First-principles data

Au5Ag4Zn4 (I4/m), (110) surface, 21.3 Å film | PBEsol | WF 4.18 eV
cubic Ti3Sb (Pm-3m, #221), (111) surface plane, 4.7 Å thick film | HSE06 | WF 4.11 eV